formula & symmetry & theory & saturation magnetization [T] \\
\hline
CsNa2NpF6 & R3 & r²SCAN & 0.27 \\
LiCeIn$_{2}$Cl$_{6}$ & C2/m & r2SCAN+U & 0.041 \\
Cs$_{2}$HgU$_{2}$Te$_{6}$ & C2/m & r2SCAN+rVV10 & 0.098 \\
RhGeF6 & P-1 & r²SCAN & 0.12 \\